Calculated properties

Q: What does ωB97M-V//ωB97X-D3(BJ) give for the gas-phase dissociative electron attachment e⁻ + ZrF4(NCMe) → ZrF3(NCMe) + F⁻ (NCMe: acetonitrile) (remark: not checked against measurements)?
A: The Eth (thermochemical, 0 K) is 3.41 eV.

Task: estimate the ωB97M-V//ωB97X-D3(BJ) result for the gas-phase ion-pair formation e⁻ + AuMe(PMe3) → AuMe⁻ + PMe3⁺ + e⁻ (remark: not checked against measurements).
Answer: Eth (thermochemical, 0 K) 9.22 eV

Task: estimate the ωB97M-V//ωB97X-D3(BJ) result for the gas-phase electron-impact dissociative ionization SOI2 + e⁻ → I⁺ + SOI + 2e⁻ (remark: not checked against measurements).
Answer: Eth (thermochemical, 0 K) 11.22 eV

Task: estimate the B2GP-PLYP-D3(BJ)//ωB97X-D3(BJ) result for dissociative attachment of a free electron to an isolated MoCl molecule producing Mo and Cl⁻ (remark: not checked against measurements).
Answer: Eth (thermochemical, 0 K) 0.33 eV

Task: estimate the PBE0-D3(BJ)//ωB97X-D3(BJ) result for the gas-phase dissociative electron attachment e⁻ + Rh(Me-amd)(CO)2 → Rh(CO)2 + Me-amd⁻ (Me-amd: N,N'-dimethylacetamidinato) (remark: not checked against measurements).
Answer: Eth (thermochemical, 0 K) 2.17 eV

Q: What does ωB97M-V//ωB97X-D3(BJ) give for the gas-phase dissociative electron attachment e⁻ + Mg(NHMe)2 → Mg(NHMe) + NHMe⁻ (remark: not checked against measurements)?
A: The Eth (thermochemical, 0 K) is 2.84 eV.

Q: What does ωB97M-V//ωB97X-D3(BJ) give for the gas-phase electron-impact dissociative ionization CCl3Br + e⁻ → Cl⁺ + CCl2Br + 2e⁻?
A: The Eth (thermochemical, 0 K) is 15.92 eV.

Task: estimate the PBE0-D3(BJ)//ωB97X-D3(BJ) result for the gas-phase dissociative electron attachment e⁻ + AlMe2(OiPr) → AlMe2 + OiPr⁻ (remark: not checked against measurements).
Answer: Eth (thermochemical, 0 K) 3.17 eV

Task: estimate the B2GP-PLYP-D3(BJ)//ωB97X-D3(BJ) result for the gas-phase ion-pair formation e⁻ + SiH(OEt) → Si(OEt)⁺ + H⁻ + e⁻ (remark: not checked against measurements).
Answer: Eth (thermochemical, 0 K) 8.60 eV

Task: estimate the r²SCAN-D4//ωB97X-D3(BJ) result for the CrO2Cl⁺ + Cl + 2e⁻ channel in electron ionization of gaseous CrO2Cl2 (remark: not checked against measurements).
Answer: Eth (thermochemical, 0 K) 13.75 eV

Task: estimate the ωB97M-V//ωB97X-D3(BJ) result for the electron-attachment-induced fragmentation of vapor-phase TeO2F into TeOF⁻ and neutral O (remark: not checked against measurements).
Answer: Eth (thermochemical, 0 K) 0.47 eV

Task: estimate the PBE0-D3(BJ)//ωB97X-D3(BJ) result for the electron-attachment-induced fragmentation of vapor-phase SiHBr2 into SiBr2⁻ and neutral H (remark: not checked against measurements).
Answer: Eth (thermochemical, 0 K) 0.53 eV

Q: What does CCSD(T)//ωB97X-D3(BJ) give for the gas-phase dissociative ionization e⁻ + GeMe(OH) → GeMe⁺ + OH + 2 e⁻ (remark: not checked against measurements)?
A: The Eth (thermochemical, 0 K) is 11.44 eV.

Task: estimate the r²SCAN-D4//ωB97X-D3(BJ) result for the gas-phase ion-pair formation e⁻ + SnCl4(NHMe2) → SnCl3(NHMe2)⁺ + Cl⁻ + e⁻ (remark: not checked against measurements).
Answer: Eth (thermochemical, 0 K) 6.55 eV

Task: estimate the ωB97M-V//ωB97X-D3(BJ) result for the gas-phase dissociative electron attachment e⁻ + ZnEt(NH2) → Zn(NH2)⁻ + C2H5 (remark: not checked against measurements).
Answer: Eth (thermochemical, 0 K) 1.78 eV

Q: What does r²SCAN-D4//ωB97X-D3(BJ) give for the gas-phase ion-pair formation e⁻ + GePhCl3 → GeCl3⁻ + Ph⁺ + e⁻ (remark: not checked against measurements)?
A: The Eth (thermochemical, 0 K) is 7.93 eV.

Q: What does r²SCAN-D4//ωB97X-D3(BJ) give for the electron-attachment-induced fragmentation of vapor-phase InF2Cl into InFCl⁻ and neutral F (remark: not checked against measurements)?
A: The Eth (thermochemical, 0 K) is 1.23 eV.

Task: estimate the ωB97M-V//ωB97X-D3(BJ) result for the gas-phase dissociative ionization e⁻ + InMe2(iPr) → InMe(iPr) + CH3⁺ + 2 e⁻ (remark: not checked against measurements).
Answer: Eth (thermochemical, 0 K) 12.44 eV

Q: What does r²SCAN-D4//ωB97X-D3(BJ) give for the gas-phase dissociative electron attachment e⁻ + Hdmap → CH3CH(CH2)OH⁻ + NMe2 (parent molecule: 1-dimethylamino-2-propanol) (remark: not checked against measurements)?
A: The Eth (thermochemical, 0 K) is 2.58 eV.

Task: estimate the ωB97M-V//ωB97X-D3(BJ) result for the gas-phase dissociative ionization e⁻ + Hdmap → CH3CH(CH2)OH + NMe2⁺ + 2 e⁻ (parent molecule: 1-dimethylamino-2-propanol) (remark: a ground state's spin is unsure; the ion is taken intact, though it has a lower isomer).
Answer: Eth (thermochemical, 0 K) 12.26 eV

Q: What does PBE0-D3(BJ)//ωB97X-D3(BJ) give for the MoOCl⁺ + H + 2e⁻ channel in electron ionization of gaseous Mo(O)HCl (remark: not checked against measurements)?
A: The Eth (thermochemical, 0 K) is 11.14 eV.

Q: What does B2GP-PLYP-D3(BJ)//ωB97X-D3(BJ) give for the gas-phase ion-pair formation e⁻ + GaMe(OSiMe3) → Ga(OSiMe3)⁺ + CH3⁻ + e⁻ (remark: not checked against measurements)?
A: The Eth (thermochemical, 0 K) is 9.61 eV.

Q: What does r²SCAN-D4//ωB97X-D3(BJ) give for the gas-phase electron-impact dissociative ionization GeHCl2 + e⁻ → H⁺ + GeCl2 + 2e⁻ (remark: not checked against measurements)?
A: The Eth (thermochemical, 0 K) is 15.01 eV.

Task: estimate the r²SCAN-D4//ωB97X-D3(BJ) result for the gas-phase dissociative electron attachment e⁻ + MoF4(OH) → MoF4⁻ + OH (remark: not checked against measurements).
Answer: Eth (thermochemical, 0 K) 1.37 eV